1. ZrNbSe2Te2 (P-3m1), on the lattice of ZrTiSe2Te2: HSE06 density of states within about 0.2 eV of the Fermi level 0.397 states/eV per atom
2. tetragonal TaCoNi₂Al₄ (#123): LAK density of states within about 0.2 eV of the Fermi level 0.383 states/eV per atom, spin polarisation near the Fermi level -7.43 %, largest spin moment on one atom 1.575 μB